{"formula": "TiMoS4", "sg": "P-6m2", "case": "at 6 GPa", "xc": "r2SCAN+rVV10", "density of states at the Fermi energy [states/eV per atom]": 0.242}
{"formula": "BaGe", "sg": "No. 63", "case": "+2% uniaxial strain along [001]", "xc": "PBEsol", "density of states at the Fermi energy [states/eV per atom]": 0.325, "strain energy per atom [meV per atom]": 1.817, "uniaxial normal stress (compression negative) [GPa]": 1.059}
{"formula": "TaN", "sg": "No. 186", "xc": "PW91", "density of states at the Fermi energy [states/eV per atom]": 0.225, "⟨vF⟩ [10⁵ m/s]": 2.872}
{"formula": "rock-salt YS", "xc": "r2SCAN", "density of states at the Fermi energy [states/eV per atom]": 0.451, "⟨vF⟩ [10⁵ m/s]": 8.855}
{"formula": "MgTi₂S₂Se₂", "sg": "No. 12", "xc": "revPBE", "density of states at the Fermi energy [states/eV per atom]": 0.629}
{"formula": "SrSc2NbO6", "sg": "R32", "xc": "PBE", "density of states at the Fermi energy [states/eV per atom]": 0.581}
{"formula": "PbVCO", "sg": "No. 156", "case": "+2.25% shear strain between [1-100] and [0001]", "xc": "PBEsol", "density of states at the Fermi energy [states/eV per atom]": 0.202, "⟨vF⟩ [10⁵ m/s]": 5.219, "strain energy per atom [meV per atom]": 0.161, "shear stress [GPa]": 0.148}
{"formula": "InGaSe₂Te", "sg": "No. 160", "xc": "LDA", "density of states at the Fermi energy [states/eV per atom]": 0.291}
{"formula": "Pd₃PtGe₂Si₂", "sg": "No. 6", "xc": "RPBE", "density of states at the Fermi energy [states/eV per atom]": 0.234}
{"formula": "LaB₆", "sg": "No. 221", "xc": "PBEsol+SOC", "density of states at the Fermi energy [states/eV per atom]": 0.129}
{"formula": "γ′-Fe₄C", "case": "+3% biaxial strain in the (001) plane, other dimensions held", "xc": "PBE", "density of states at the Fermi energy [states/eV per atom]": 1.267, "spin polarization around the Fermi energy [%]": -43.30, "maximum spin magnetic moment on a single atom [Bohr magnetons]": 3.098, "average in-plane stress (σxx + σyy)/2 (tensile > 0) [GPa]": 10.73}
{"formula": "NiZnGe₂", "sg": "No. 164", "xc": "TPSS", "density of states at the Fermi energy [states/eV per atom]": 0.388, "⟨vF⟩ [10⁵ m/s]": 8.260}